{"formula": "bare InP (110) substrate", "case": "surface In atom (bonded to 3 P, and to N of the adsorbate; 0.5 Å below the adsorbate-free surface's top heavy atom) beside intact adsorbed NH3, coverage 0.68 per nm²", "xc": "r²SCAN ΔSCF on r²SCAN+rVV10 geometries", "remark": "its lab check passed, but had no case like this; its calibration, in a metal, may not carry over", "In 3d5/2 core-level binding energy (CLBE, from the surface's pre-adsorption vacuum level, aligned to one measured peak) [eV]": 449.25}
{"formula": "hydroxylated bixbyite In2O3(111) surface with 3.4 bridging OH groups per nm²", "case": "surface In atom (bonded to 5 O, and to O of the adsorbate; 1.3 Å below the adsorbate-free surface's top heavy atom) beside reacted acetylacetone (enol) (split into C5H7O2 (on In) and H (on O)), coverage 0.56 per nm²", "xc": "r²SCAN ΔSCF on r²SCAN+rVV10 geometries", "remark": "its calibration, in a metal, may not carry over; other products may be lower", "In 3d5/2 core-level binding energy (CLBE, from the surface's pre-adsorption vacuum level, aligned to one measured peak) [eV]": 448.74}